Crystal & System & Method & Remark & Result \\
\hline
bare AlN(10-10) & C atom (in C6H14N; bonded to 3 H and C; C-C 1.54 Å; one of 2 alike) of the adsorbed product of the step SiH3(NiPr2) → SiH3* + NiPr2*, coverage 1.08 per nm² & r2SCAN+rVV10 & the product may have lower forms & shortest bond length C-H 1.08 Å; longest bond length C-H 1.09 Å; height above the adsorbate-free surface's top heavy atom 4.2 Å \\
(101) surface of α-cristobalite SiO$_2$ with a single-silanol density of 4.9 nm⁻² & C atom (in C6H18N3Zr; bonded to 3 H and N; one of 2 alike) of the adsorbed product of the step O-Zr(NEtMe)3* + NH3 → O-Zr(NH2)(NEtMe)2* + HNEtMe (earlier: Zr(NEtMe)4 binds at O-H and loses NEtMe as HNEtMe), adsorbed at a surface density of 0.61 × 10¹⁴ per cm² & r2SCAN+rVV10 & the product may have lower forms & shortest bond length C-H 1.09 Å; longest bond length C-H 1.10 Å; bond length C-N 1.45 Å; height above the adsorbate-free surface's top heavy atom 4.0 Å \\
pristine bixbyite-type In$_2$O$_3$(111) & C atom (bonded to 3 H and N; 1.5 Å above the adsorbate-free surface's top heavy atom; one of 2 alike) of intact adsorbed Hf(NEtMe)4, adsorbed at a surface density of 0.56 × 10¹⁴ per cm² & r2SCAN+rVV10 & - & shortest bond length C-H 1.09 Å; longest bond length C-H 1.10 Å; bond length C-N 1.46 Å \\
bare Cu(110) surface & C atom (in C3H9Si; bonded to 3 H and Si; one of 3 alike) of the adsorbed product of the step SiMe3(NMe2) → SiMe3* + NMe2*, adsorbed at a surface density of 0.93 × 10¹⁴ per cm² & r2SCAN+rVV10 & the product may have lower forms & shortest bond length C-H 1.09 Å; longest bond length C-H 1.10 Å; bond length C-Si 1.89 Å; height above the adsorbate-free surface's top heavy atom 2.9 Å \\
NiSi(010) (clean surface, Pnma indexing, b = shortest axis) & C atom (in C4H9S; bonded to 2 H, C and S) of reacted BuSH (split into C4H9S (on Si) and H (on Si)), adsorbed at a surface density of 0.89 × 10¹⁴ per cm² & r2SCAN+rVV10 & the thin slab distorts; the surface is metastable, as it has a lower form; other products may be lower & shortest bond length C-H 1.09 Å; longest bond length C-H 1.10 Å; bond length C-C 1.52 Å; bond length C-S 1.84 Å; height above the adsorbate-free surface's top heavy atom 2.7 Å \\
hydroxylated wurtzite ZnO(0001), with 5.6 bridging OH per nm² & C atom (in C7H19N2Sn; bonded to 3 H and C; one of 2 alike) of the adsorbed product of the step O-H* + Sn(iPr)(NMe2)3 → O-Sn(iPr)(NMe2)2* + HNMe2, coverage 0.92 per nm² & r2SCAN+rVV10 & the slab has an unscreened polarization field; the product may have lower forms & shortest bond length C-H 1.09 Å; longest bond length C-H 1.10 Å; bond length C-C 1.53 Å; height above the adsorbate-free surface's top heavy atom 4.0 Å \\
Mo(110)-(2×1) with 0.5 ML of O in threefold hollow sites & C atom (in C4H10N; bonded to 3 H and C; C-C 1.51 Å) of reacted Hf(NEt2)4 (split into C12H30HfN3 (on O) and C4H10N (on Mo)), adsorbed at a surface density of 0.55 × 10¹⁴ per cm² & r2SCAN+rVV10 & other products may be lower & shortest bond length C-H 1.09 Å; longest bond length C-H 1.11 Å; height above the adsorbate-free surface's top heavy atom 1.7 Å \\
clean Cu$_2$O(111) & C atom (in C3H7Cl2Si; bonded to 3 H and C) of reacted Si(nPr)Cl3 (split into C3H7Cl2Si (on Cu and O) and Cl (on Cu)), adsorbed at a surface density of 0.81 × 10¹⁴ per cm² & r2SCAN+rVV10 & another termination may be more stable; the surface is metastable, as it has a lower form; includes a rearrangement of the slab; other products may be lower & shortest bond length C-H 1.09 Å; longest bond length C-H 1.10 Å; bond length C-C 1.52 Å; height above the adsorbate-free surface's top heavy atom 1.6 Å \\